At the PBEsol level, In diffusion along the coincidence interface of Rh(111) with Al-terminated α-Al2O3(0001) (matched at 3:1 surface cells, rotated by 30°, Al2O3 strained by -2.2% and -2.2%) (remark: the same calculation in r2SCAN missed its lab check; an idealized interface; the cell's two interfaces act on each other across the thin layer) shows an activation energy for diffusion along [-101] (including any defect formation energy) of 1.90 eV, an activation energy for diffusion along [1-21] (including any defect formation energy) of 1.90 eV, an activation energy difference relative to bulk diffusion, along the easiest direction of -1.87 eV and an activation enthalpy of s·δ·D_gb relative to volume diffusion, lowest-energy direction of -2.20 eV.

According to harmonic transition-state theory on rev-vdW-DF2, conversion of surface-bound cyclo[CCH2CHCHCCH2CHCH] to cyclo[CCH2CHCHCCHCHCH] by O adatoms, with OH* as co-product, on Rh(100) (remark: this method missed its lab check on barriers; a lower path, on which other bonds change too, may exist) has a log10 of the forward rate constant in site⁻¹ s⁻¹ at 200 °C and unit coverages of 3.0, a log10 of the forward rate constant in site⁻¹ s⁻¹ at 300 °C and unit coverages of 4.7, a log10 of the forward rate constant in site⁻¹ s⁻¹ at 400 °C and unit coverages of 5.9 and a log10 of the reverse reaction rate per site in s⁻¹ at unit coverages and 300 °C of 3.5.

According to r2SCAN+rVV10, oxygen vacancy near the interface of germanium (001) with GeO2 (0.6 Å into the amorphous GeO2 from interface 1, total charge 0, reaction: among the atoms of Ge-Ge + NH3, a step that breaks N-H and forms Ge-H) (remark: one path at one site in one model; a more direct path may be much lower; an end point may not be fully relaxed; not checked against measurements) has a transition-state energy relative to the isolated neutral site and gas-phase NH3 of -0.48 eV.

According to PBEsol on HSE06 geometries, the lithium-titanium pair (Li_i–Ti_Hf) in monoclinic hafnia (space group P2_1/c, #14) (charge -1, spin 1, about C1 symmetry, nucleus: O with 2 Hf at 2.00 to 2.02 Å and 1 Ti at 2.09 Å, 2.09 Å from the atom with the most spin) has a ¹⁷O isotropic hyperfine coupling constant of 1.80 MHz, an anisotropic ¹⁷O hyperfine coupling constant b (A∥ = a + 2b) of -0.82 MHz, a ¹⁷O quadrupolar coupling constant C_Q of -0.24 MHz and an integrated spin magnetization in the atom's Voronoi volume of 0.021 electrons.